Simulation summary

Al<sub>0.83</sub>Sc<sub>0.17</sub>N:In (12.5 cat%), layered hexagonal structure with the layers fixed flat, fully relaxed, single Al<sub>34</sub>Sc<sub>8</sub>In<sub>6</sub>N<sub>48</sub> SQS by r²SCAN+rVV10 (remark: not checked against measurements) => energy relative to the wurtzite phase 193.6 meV per formula unit